{"compound": "rhombohedral MgZn3S2Se2", "space_group": "R3m", "system": "+0.5% [0001] uniaxial strain", "method": "HSE06", "theoretical minimum direct band gap [eV]": 2.615}
{"compound": "rhombohedral BaSnF6 (barium hexafluorostannate)", "space_group": "R-3m", "method": "r2SCAN", "theoretical minimum direct band gap [eV]": 6.112}